DFT results

| Formula | Space group | Case | Functional | Remark | Calculated band gap [eV] |
|---|---|---|---|---|---|
| SrSnTe2 | R-3m | - | GGA-PBEsol | - | 1.1 |
| Ga2Al2AsBi3 | P3m1 | on the lattice of Ga2Al2AsSb3 | SCAN+rVV10 | - | 0.0 |
| Cs2NaCdF6 | Fm-3m | at 4 GPa | GGA-PBEsol | doubtful: a missing or small moment may come from starting with too little spin, or none | 0.0 |
| TaFeNiAl | F-43m | on the lattice of TaFeIrAl | LDA+SOC | - | 0.0 |
| ScTlGeBr6 | P312 | on the lattice of ScTlGeCl6 | HSE06 | - | 3.0 |
| Ga3Al2AsSb4 | Imm2 | +1.5% uniaxial strain along [010], other dimensions held | HSE06 | - | 0.9 |
| PdNiAgSn | I-4m2 | - | HSEsol | - | 0.0 |
| Ta4WNb | P4/mmm | - | HSE06 | - | 0.0 |